DFT results

We ran the free ion's multiplets on hexagonal PtSmSb in #186 and found that its theoretical free-ion effective moment per f ion at 300 K is 1.6 μB. When cubic InAg2Sm in #225 is calculated with the free ion's multiplets, the theoretical free-ion effective moment per f ion at 300 K is 1.6 μB. When Ba2EuSbO6 in Fm-3m is calculated with the free ion's multiplets, the theoretical free-ion effective moment per f ion at 300 K is 3.1 μB. When Eu2PBr2 in P-3m1 is calculated with the free ion's multiplets, the theoretical free-ion effective moment per f ion at 300 K is 6.0 μB. When rhombohedral YbKO2 in #166 is calculated with the free ion's multiplets, the theoretical free-ion effective moment per f ion at 300 K is 4.5 μB. When orthorhombic BiEuO4 in #70 is calculated with the free ion's multiplets, the theoretical free-ion effective moment per f ion at 300 K is 3.1 μB. When tetragonal Nd3Li5C2 in #123 is calculated with the free ion's multiplets, the theoretical free-ion effective moment per f ion at 300 K is 3.7 μB. We ran the free ion's multiplets on YbNiAl2 in Cmcm and found that its theoretical free-ion effective moment per f ion at 300 K is 4.5 μB. When orthorhombic AgSmAs2 in #62 is calculated with the free ion's multiplets, the theoretical free-ion effective moment per f ion at 300 K is 1.6 μB. When Tb2Ir2CuBe in C2/m is calculated with the free ion's multiplets, the theoretical free-ion effective moment per f ion at 300 K is 9.7 μB. We ran the free ion's multiplets on orthorhombic AuPd5Eu2H in #47 and found that its theoretical free-ion effective moment per f ion at 300 K is 3.1 μB. We ran the free ion's multiplets on trigonal CeLi2As2 in #164 and found that its theoretical free-ion effective moment per f ion at 300 K is 2.6 μB. When trigonal U2PN2 in #164 is calculated with the free ion's multiplets, the theoretical free-ion effective moment per f ion at 300 K is 3.7 μB. We ran the free ion's multiplets on rhombohedral AlMgEuO4 in #160 and found that its theoretical free-ion effective moment per f ion at 300 K is 3.1 μB. We ran the free ion's multiplets on rhombohedral EuPb2SbO6 in #148 and found that its theoretical free-ion effective moment per f ion at 300 K is 3.1 μB. We ran the free ion's multiplets on CePt5Al2 in I4/mmm and found that its theoretical free-ion effective moment per f ion at 300 K is 2.6 μB. We ran the free ion's multiplets on tetragonal YbBrF in #129 and found that its theoretical free-ion effective moment per f ion at 300 K is 0.00 μB. We ran the free ion's multiplets on Gd2Ir3Ga in R-3m and found that its theoretical free-ion effective moment per f ion at 300 K is 7.9 μB. We ran the free ion's multiplets on YbOCl in P4/nmm and found that its theoretical free-ion effective moment per f ion at 300 K is 4.5 μB. We ran the free ion's multiplets on tetragonal USbS in #129 and found that its theoretical free-ion effective moment per f ion at 300 K is 3.8 μB. When AlB2-type uranium diboride is calculated with the free ion's multiplets, the theoretical free-ion effective moment per f ion at 300 K is 3.7 μB. When rock-salt europium(II) telluride in #225 is calculated with the free ion's multiplets, the theoretical free-ion effective moment per f ion at 300 K is 7.9 μB. When orthorhombic CmPt in #62 is calculated with the free ion's multiplets, the theoretical free-ion effective moment per f ion at 300 K is 7.7 μB. When orthorhombic EuLaO2I2 in #51 is calculated with the free ion's multiplets, the theoretical free-ion effective moment per f ion at 300 K is 3.1 μB.